Simulation summary

Formula	Space group	System	Functional	Remark	Result
trigonal ordered Ge0.25Si0.75	#156	+2.4% biaxial strain in the (0001) plane, other dimensions held	PBEsol	-	mean nearest-neighbor separation 2.397 angstrom; d_min(Si–first shell) 2.380 angstrom; longest Si bond length in the first coordination shell 2.431 angstrom
hexagonal ZrWN2	#187	-	PBEsol	-	formation energy from the elements -0.93 eV per atom
trigonal PbZnS2	#156	-	LDA	-	V/N 24.5 Å3/atom
tetragonal Pb2TiTaO6	#123	-	PBE	-	formation energy from the elements -2.25 eV per atom
SnSi3Ge4	I212121	-	PET-MAD-S 1.6 (machine-learned potential)	-	formation energy from the elements 0.04 eV per atom
rhombohedral ordered PbS0.5Se0.5	#166	-	PBE	doubtful: it includes the strain energy of another functional's geometry	formation energy from the elements -0.54 eV per atom
hexagonal ZrIr3B2	#191	on the lattice of ZrCo3B2	PBE	-	mean nearest-neighbor separation 2.189 angstrom; average Ir-site bond length (4 nearest neighbors) 2.068 angstrom
ordered TiSe1.5S0.5	-	sheet	PBE	-	lattice parameter a 3.456 angstrom; b 5.978 angstrom; mean nearest-neighbor separation 2.501 angstrom; thickness between the outermost atoms 3.284 angstrom; d_min(Ti–first shell) 2.423 angstrom; longest Ti bond length in the first coordination shell 2.627 angstrom